Task: estimate the G0W0 from r²SCAN result for BaTa2O6 (P-31m).
Answer: smallest vertical quasi-particle gap at the G₀W₀ level with an r²SCAN reference 6.80 eV and difference between the direct and fundamental band gaps (G0W0 from r2SCAN) 0.17 eV
In the lab, BaTa2O6 (tetragonal, P4/mbm) shows a band gap of 3.8 eV.

Task: estimate the G0W0 from r²SCAN result for wolframite-type ScTaO4 (P2/c).
Answer: smallest vertical quasi-particle gap at the G₀W₀ level with an r²SCAN reference 6.32 eV and difference between the direct and fundamental band gaps (G0W0 from r2SCAN) 0.00 eV